Simulation summary

W2MoTeS2Se3, sheet by r2SCAN → energy of mixing from W2MoS3Se3 and W2MoTe3Se3 as such sheets 9.067 meV/atom